Task: estimate the DFT (r2SCAN) result for the nickel zinc silicide NiZn₂Si₂ [C2/m, monoclinic].
Answer: CIE L* 81, CIE 1976 a* coordinate -2, CIELAB yellow-blue coordinate b* -1 and CIELAB chroma C* 2

Task: estimate the r²SCAN+rVV10 result for chalcopyrite CdSnAs2 [I-42d].
Answer: CIE L* 68, CIE 1976 a* coordinate 4, CIELAB yellow-blue coordinate b* 5 and CIELAB chroma C* 7

Task: estimate the DFT (r2SCAN) result for intermetallic HfPdAu [P4/nmm, tetragonal].
Answer: CIE L* 71, CIE 1976 a* coordinate -1, CIELAB yellow-blue coordinate b* -3 and CIELAB chroma C* 3

Q: What does DFT (r2SCAN) give for the uranium osmium carbide U₂OsC₂ [I4/mmm, tetragonal]?
A: The CIE L* is 78, the CIE 1976 a* coordinate is -1, the CIELAB yellow-blue coordinate b* is 2 and the CIELAB chroma C* is 2.

Task: estimate the DFT (r2SCAN) result for Pt5Au [C2/m].
Answer: CIE L* 89, CIE 1976 a* coordinate 0.00, CIELAB yellow-blue coordinate b* 4 and CIELAB chroma C* 4

Q: What does DFT (r2SCAN) give for intermetallic Cu₅In [P4/mmm, tetragonal]?
A: The CIE L* is 85, the CIE 1976 a* coordinate is 1, the CIELAB yellow-blue coordinate b* is 14 and the CIELAB chroma C* is 14.

Task: estimate the DFT (r2SCAN) result for intermetallic Sc₃IrPd₂Al₃ [P6̄2m, hexagonal].
Answer: CIE L* 77, CIE 1976 a* coordinate 2, CIELAB yellow-blue coordinate b* 11 and CIELAB chroma C* 11

Q: What does DFT (r2SCAN) give for the yttrium magnesium silicide Y₆Mg₂₃Si [Fm3̄m, cubic]?
A: The CIE L* is 85, the CIE 1976 a* coordinate is 0.00, the CIELAB yellow-blue coordinate b* is -4 and the CIELAB chroma C* is 4.

Task: estimate the DFT (r2SCAN) result for β-Ni3Sb [Fm-3m].
Answer: CIE L* 68, CIE 1976 a* coordinate 7, CIELAB yellow-blue coordinate b* 0.00 and CIELAB chroma C* 7

Task: estimate the DFT (r2SCAN) result for Mg6Ga5N [R-3c].
Answer: CIE L* 81, CIE 1976 a* coordinate -1, CIELAB yellow-blue coordinate b* -2 and CIELAB chroma C* 2

Q: What does DFT (r2SCAN) give for Y3Ni2Pd [P4/mmm]?
A: The CIE L* is 73, the CIE 1976 a* coordinate is 3, the CIELAB yellow-blue coordinate b* is 5 and the CIELAB chroma C* is 6.

Q: What does DFT (r2SCAN) give for Hf₂GeAs [R3̄m, rhombohedral]?
A: The CIE L* is 73, the CIE 1976 a* coordinate is -4, the CIELAB yellow-blue coordinate b* is -3 and the CIELAB chroma C* is 5.

Q: What does r²SCAN+rVV10 give for the tantalum tungsten selenide Ta₂WSe₆ [C2/m, monoclinic]?
A: The CIE L* is 69, the CIE 1976 a* coordinate is -5, the CIELAB yellow-blue coordinate b* is 3 and the CIELAB chroma C* is 6.

Q: What does DFT (r2SCAN) give for MgTiCo2 [Fm-3m]?
A: The CIE L* is 78, the CIE 1976 a* coordinate is 0.00, the CIELAB yellow-blue coordinate b* is -3 and the CIELAB chroma C* is 3.

Q: What does DFT (r2SCAN) give for La2Rh5GaB2 [P4/mbm]?
A: The CIE L* is 73, the CIE 1976 a* coordinate is 0.00, the CIELAB yellow-blue coordinate b* is 2 and the CIELAB chroma C* is 2.

Q: What does DFT (r2SCAN) give for CaMgAu6 [P4/mmm]?
A: The CIE L* is 91, the CIE 1976 a* coordinate is -3, the CIELAB yellow-blue coordinate b* is 19 and the CIELAB chroma C* is 19.